DFT results

With r²SCAN+rVV10, we obtain for a surface O atom (bonded to 2 Hf, and to C of the adsorbate; 0.1 Å below the adsorbate-free surface's top heavy atom) beside reacted hexafluorobutadiene (split into C4F5 (on Hf and O) and F (on Hf)) on F-terminated monoclinic HfO2(001) (7.6 bridging F/nm²) (adsorption density 0.95 nm⁻²) (remark: one of several forms of this termination; the surface is metastable, as it has a lower form; other products may be lower) a min. O-Hf bond distance of 2.13 Å, a d_max(O–Hf) of 2.14 Å and a surface–adsorbate O–C bond length of 1.38 Å.